{"formula": "KSn2Br5", "sg": "I4/mcm", "xc": "r2SCAN+rVV10", "calculated bandgap [eV]": 2.50}
{"formula": "monoclinic magnesium pyrosulfate (MgS2O7)", "sg": "C2", "xc": "DFT-PBE", "calculated bandgap [eV]": 5.35}
{"formula": "monoclinic bismuth bromide (BiBr3)", "sg": "P21/c", "xc": "hybrid DFT (HSE06)", "calculated bandgap [eV]": 3.38}
{"formula": "monoclinic V2NaKO6", "sg": "C2/c", "xc": "hybrid DFT (HSE06)", "calculated bandgap [eV]": 4.87}
{"formula": "SbB3S6", "sg": "R3", "xc": "hybrid DFT (HSE06)", "calculated bandgap [eV]": 3.06}
{"formula": "orthorhombic Lu2CI2", "sg": "Ibam", "xc": "hybrid DFT (HSE06)", "calculated bandgap [eV]": 2.07}
{"formula": "orthorhombic Cd2Lu2O5", "sg": "Cmcm", "xc": "hybrid DFT (HSE06)", "calculated bandgap [eV]": 3.25}
{"formula": "tetragonal V4La3CaO12", "sg": "P-42m", "xc": "DFT (r2SCAN)", "calculated bandgap [eV]": 0.00}